According to r²SCAN, anti-ThCr2Si2-type BiLa2O2 has a DOS near EF (about ±0.4 eV) of 0.159 states/eV per atom.
At the HISS level, W8Hg [I4/mmm] (+3.6% uniaxial strain along [001]) shows a volume of 16.4 Å3/atom.